1. CoCp2 adsorbed on β-Si3N4(0001) with 6.0 NH2 and 6.0 NH per nm², coverage 0.67 per nm², intact: ωB97M-V//r2SCAN+rVV10 (remark: not checked against measurements) adsorption energy, defined as E(adsorbate/surface) − E(surface) − E(free adsorbate) -0.58 eV
2. SiH<sub>4</sub> on Ru(10-11): RPBE//rev-vdW-DF2 (remark: the same calculation in rev-vdW-DF2 missed its lab check; some starts fell apart, so it may be short-lived) energy of adsorption (negative = exothermic) -1.60 eV
3. AlMeCl2 adsorbed on bare Ge(100), with buckled dimers (p(2×2)), coverage 0.78 per nm², intact: rev-vdW-DF2//r2SCAN+rVV10 (remark: the same calculation in r2SCAN+rVV10 missed its lab check; counts from the monomer, though the vapour can be largely dimers) adsorption energy, defined as E(adsorbate/surface) − E(surface) − E(free adsorbate) -1.42 eV
4. Hf(NEt2)4 adsorbed on amorphous HfO2 with 6.7 OH per nm², coverage 0.42 per nm², intact: HSE06-D3//r2SCAN+rVV10 (remark: not checked against measurements; one small patch, and a learned potential made the glass; at best metastable, as a reacted form is lower in r2SCAN+rVV10) adsorption energy, defined as E(adsorbate/surface) − E(surface) − E(free adsorbate) -1.72 eV
5. AlI adsorbed on Mo(111): r2SCAN+rVV10//rev-vdW-DF2 (remark: the same calculation in rev-vdW-DF2 missed its lab check) energy of adsorption (negative = exothermic) -4.46 eV, formation energy (reference species: Al(s), HI(g), H<sub>2</sub>(g)) -3.60 eV
6. Al(CH<sub>3</sub>CH(CH<sub>2</sub>)CH<sub>3</sub>)I2/Al<sub>3</sub>Ta(110) (Al-terminated): RPBE//rev-vdW-DF2 (remark: the same calculation in rev-vdW-DF2 missed its lab check) energy of adsorption (negative = exothermic) -0.97 eV, energy of formation from Al(s), CH<sub>4</sub>(g), HI(g) and H<sub>2</sub>(g) 0.26 eV
7. Br adatom on clean W(110), coverage 0.88 per nm²: vdW-DF2 (remark: the same calculation in r2SCAN+rVV10 missed its lab check) adsorption energy, defined as E(adsorbate/surface) − E(surface) − E(free adsorbate) -3.29 eV, adsorption energy relative to ½ Br<sub>2</sub> -2.23 eV
8. TaF5 adsorbed on amorphous SiO2 with 4.1 OH per nm², coverage 0.69 per nm², intact: RPBE-D3//r2SCAN+rVV10 (remark: the same calculation in r2SCAN+rVV10 missed its lab check; one small patch, and a learned potential made the glass; counts from the monomer, though the vapour can be largely dimers; the surface is metastable, as it has a lower form) adsorption energy, defined as E(adsorbate/surface) − E(surface) − E(free adsorbate) -0.99 eV
9. HfI4 adsorbed on TiN(111), with a full layer of O in the places of the next N, and H on one O in three, coverage 1.08 per nm², intact: vdW-DF2 (remark: not checked against measurements; an idealized termination) adsorption energy, defined as E(adsorbate/surface) − E(surface) − E(free adsorbate) -0.89 eV
10. BCl3 adsorbed on Rh(211): r2SCAN+rVV10//rev-vdW-DF2 (remark: the same calculation in rev-vdW-DF2 missed its lab check; the slab's lower magnetic state isn't used) energy of adsorption (negative = exothermic) -2.16 eV, formation energy w.r.t. HCl(g) + BH<sub>3</sub>(g) + H<sub>2</sub>(g) -4.57 eV
11. OH adsorbed on bare α-MoO3(010), coverage 0.77 per nm², intact: RPBE-D3//r2SCAN+rVV10 (remark: not checked against measurements) adsorption energy, defined as E(adsorbate/surface) − E(surface) − E(free adsorbate) -0.18 eV
12. butanal adsorbed on diamond(100)-(2×1), with one H on each dimer atom, coverage 0.99 per nm², intact: HSE06-D3//r2SCAN+rVV10 (remark: not checked against measurements) adsorption energy, defined as E(adsorbate/surface) − E(surface) − E(free adsorbate) -0.40 eV